{"formula": "LuAgMgTe₃", "sg": "R3m, #160", "xc": "AMSET without the carriers' screening of phonons (r²SCAN's bands fitted to HSE06's, with spin-orbit coupling)", "mobility of electrons at 600 K by AMSET [cm²/(V s)]": 17, "peak power factor with electrons at 600 K by AMSET [μW/(cm K²)]": 15.6, "Seebeck coefficient with 10¹⁹ electrons per cm³ at 600 K by AMSET [μV/K]": -430, "peak figure of merit with electrons at 600 K for an assumed lattice": 0.67, "mobility of electrons at 600 K by AMSET along the second-best axis [cm²/(V s)]": 24, "rate at which polar phonons scatter electrons in the pure crystal at 600 K [per ps]": 215.8}